{"compound": "La2Ni3RhGe4", "space_group": "P-4m2", "method": "r2SCAN", "closest Ni–Ge contact distance [Å]": 2.42, "closest Rh–Ge contact distance [Å]": 2.47, "closest La–Ge contact distance [Å]": 3.20}
{"compound": "Y2Cu2In", "space_group": "P4/mbm", "method": "r2SCAN", "Cu–Cu nearest-neighbor distance [Å]": 2.53, "closest Y–Cu contact distance [Å]": 2.89, "closest Cu–In contact distance [Å]": 2.99}